Simulation summary

## Sn₂CuAu in P3̄m1, (101̄0) in-plane biaxial strain of -2.4%
PBE results
electronic density of states near the Fermi level (within about 0.2 eV): 0.336 states/eV per atom
avg. Fermi velocity v_F: 11.07 10⁵ m/s
E_strain: 7.636 meV/atom
average of the two in-plane principal stresses (tension taken as positive): -2.532 GPa